Computed values

At the transition-state theory on ωB97M-V//r2SCAN+rVV10 level, the reaction C5H9O2* + H2O → tBuCOOH + OH* at a full inhibitor layer of pivalic acid (bound by tBuCOOH + OH* → C5H9O2* + H2O; 3.3 per nm²) on amorphous HfO2 with 6.7 OH per nm² (1.19 nm² cell, gas at 10 Pa) (remark: r2SCAN+rVV10 missed its lab check on layers' densities and losses; one patch of a glass that a learned potential made) shows a Arrhenius activation energy of desorption of the gaseous product (250 °C) of 0.95 eV and a log10 of the rate constant of desorption of the gaseous product in s⁻¹ (250 °C) of 9.7.

According to transition-state theory on r2SCAN+rVV10, the reaction Ir(MeCp)(chd) → Ir(chd)* + MeCp* (Ir(MeCp)(chd) = (1,3-cyclohexadiene)(methylcyclopentadienyl)iridium) on bare Cu(111) (0.88 nm² cell, gas at 10 Pa) (remark: this method missed its lab check on sticking probabilities; the product can fall back, so it assumes a further step that takes 1 s) has a log10 of the net rate per site in s⁻¹, ignoring competing reactions (150 °C) of -0.3, a log10 of the net rate per site in s⁻¹, ignoring competing reactions (250 °C) of -0.4, a log10 of the net rate per site in s⁻¹, ignoring competing reactions (350 °C) of -0.8 and a log10 of the net rate per site in s⁻¹, ignoring competing reactions (450 °C) of -2.3.

According to transition-state theory on r2SCAN+rVV10, tetrakis(dimethylamido)hafnium adsorbed on a full inhibitor layer of acetylacetone (enol) (bound by Hacac + OH* → C5H7O2* + H2O; 2.5 per nm²) on OH-terminated disordered RuO2 layer on Ru(0001) at 3.8 OH/nm², modelling native ruthenium oxide (1.57 nm² cell, gas at 10 Pa) (remark: not checked against measurements; its electronic state is in doubt; one patch of a glass that a learned potential made; with estimated vibrations) has a log10 of the equilibrium fractional coverage by the intact molecule, ignoring reactions (250 °C) of -4.4.

According to transition-state theory on optB88-vdW//r2SCAN+rVV10, the reaction Al(iBu)3 → C12H26Al* + H* (by C-H scission; Al(iBu)3 = triisobutylaluminium) at a full inhibitor layer of butanethiol (bound by BuSH → C4H9S* + ½ H2; 6.1 per nm²) on bare W(110) surface (1.48 nm² cell, gas at 10 Pa) (remark: not checked against measurements; from a constrained structure, not a true saddle; with estimated vibrations) has a Arrhenius activation energy of the reaction from the adsorbed state (250 °C) of 5.16 eV, a log10 of the rate constant of the reaction from the adsorbed state in s⁻¹ (250 °C) of -37.9 and a log10 of the reaction probability per collision (250 °C) of -51.0.

According to optB88-vdW//r2SCAN+rVV10, the reaction RuO4 → RuO3* + O* at a full inhibitor layer of 2,2,6,6-tetramethyl-3,5-heptanedione (enol) (bound by Hthd → C11H19O2* + ½ H2; 1.7 per nm²) on bare TiN(100) (1.78 nm² cell) (remark: not checked against measurements; its electronic state is in doubt; other bonds change too) has a reaction energy (from the separated reactants to the adsorbed products) of -7.84 eV.

According to r2SCAN+rVV10, the reaction MoCl5 → MoCl4* + Cl* at a full inhibitor layer of FC6H4NH2 (bound by FC6H4NH2 → C6H5NF* + ½ H2; 2.6 per nm²), less one molecule per cell, on bare Mo(110) surface (1.54 nm² cell) (remark: not checked against measurements) has a transition-state energy (relative to the separated reactants) of -5.19 eV and a reaction energy (from the separated reactants to the adsorbed products) of -5.31 eV.

At the ωB97M-V//r2SCAN+rVV10 level, the reaction Mo(C6H6)(C6H6·H)* + H2 → MoH(C6H6)(C6H6·H)* + H* (with that H on an atom that held the fragment) on β-Si3N4(0001) with 6.0 OH and 6.0 NH per nm², carrying the product of O-H* + Mo(C6H6)2 → O-Mo(C6H6)(C6H6·H)* (1.50 nm² cell) (remark: not checked against measurements; a higher saddle may lie on the way; a lower path may exist; the slab has a lower form) shows a transition-state energy (relative to the separated reactants) of 0.98 eV.

According to transition-state theory on r2SCAN+rVV10, tetrakis(dimethylamido)hafnium adsorbed on a full inhibitor layer of 1,3-diisopropylimidazol-2-ylidene (bound by IiPr → C9H15N2* + ½ H2; 1.9 per nm²) on bare Ru(0001) surface (1.57 nm² cell) (remark: not checked against measurements; with estimated vibrations) has a Arrhenius activation energy of molecular desorption (250 °C) of 0.65 eV, a log10 of the prefactor of molecular desorption in s⁻¹ (250 °C) of 19.1, a log10 of the rate constant of molecular desorption in s⁻¹ (150 °C) of 11.3 and a log10 of the rate constant of molecular desorption in s⁻¹ (250 °C) of 12.8.

According to transition-state theory on optB88-vdW//r2SCAN+rVV10, (cyclopentadienyl)indium adsorbed on a full inhibitor layer of aniline (bound by aniline + OH* → C6H6N* + H2O; 4.5 per nm²) on a-Al2O3 with an OH site density of 7.2 sites/nm² (1.11 nm² cell, gas at 10 Pa) (remark: not checked against measurements; one patch of a glass that a learned potential made; the slab has a lower form; with estimated vibrations) has a log10 of the equilibrium fractional coverage by the intact molecule, ignoring reactions (250 °C) of -8.7.

According to transition-state theory on rev-vdW-DF2//r2SCAN+rVV10, the reaction Ru(EtCp)2 → C14H17Ru* + H* (by C-H scission; Ru(EtCp)2 = bis(ethylcyclopentadienyl)ruthenium) at a full inhibitor layer of bis(dimethylamino)dimethylsilane (bound by SiMe2(NMe2)2 + H* → SiC4H12N* + C2H7N; 2.0 per nm²) on amorphous MoO3 slab with a surface OH density of 4.1 per nm², modeling the native oxide on molybdenum (1.46 nm² cell, gas at 10 Pa) (remark: not checked against measurements; a structure isn't fully relaxed; from a constrained structure, not a true saddle; its electronic state is in doubt; one patch of a glass that a learned potential made; the product can fall back, so it assumes a further step that takes 1 s; with estimated vibrations) has a log10 of the net rate per site in s⁻¹, ignoring competing reactions (150 °C) of -15.0, a log10 of the net rate per site in s⁻¹, ignoring competing reactions (250 °C) of -13.2 and a log10 of the net rate per site in s⁻¹, ignoring competing reactions (350 °C) of -13.3.

At the optB88-vdW//r2SCAN+rVV10 level, the reaction Si-H* + Ru(tmm)(CO)3 → Si-Ru(CO)3(tmm·H)* (Ru(tmm)(CO)3 = tricarbonyl(trimethylenemethane)ruthenium) at a full inhibitor layer of butanethiol (bound by BuSH + NH2* → C4H9S* + NH3; 3.4 per nm²) on Si(100)-(2×1), with one NH2 and one H on each dimer, and every NH2 on the same side of the row (1.18 nm² cell) (remark: not checked against measurements; an unconfirmed saddle) shows a transition-state energy (relative to the separated reactants) of 1.04 eV, an activation barrier (from the adsorbed state) of 1.65 eV and a shift of the transition-state energy by the inhibitor (inhibited less uninhibited surface, each at its best site) of -0.09 eV.

At the HSE06-D3(BJ)//r2SCAN+rVV10 level, the reaction O-H* + Cu(dmap)2 → O-Cu(dmap)* + Hdmap (Cu(dmap)2 = bis(1-dimethylamino-2-propoxo)copper) on amorphous SiO2 with a methylated surface, used as a model of SiOCH, having 2.8 Si-CH3 and 1.4 OH per square nanometer (1.45 nm² cell) (remark: r2SCAN+rVV10 missed its lab check on barriers; one patch of a glass that a learned potential made; the slab may have a lower form) shows an activation barrier (from the adsorbed state) of 0.44 eV and a transition-state energy (relative to the separated reactants) of -1.09 eV.

According to r2SCAN+rVV10, the reaction Hf(NMe2)4 → C8H23HfN4* + H* (by C-H scission; Hf(NMe2)4 = tetrakis(dimethylamido)hafnium) at a full inhibitor layer of acetic acid (bound by AcOH → C2H3O2* + ½ H2; 7.2 per nm²), less one molecule per cell, on bare Pt(111) (1.67 nm² cell) (remark: not checked against measurements; a product has no bond to the surface, and might desorb) has a reaction energy (from the separated reactants to the adsorbed products) of 0.01 eV.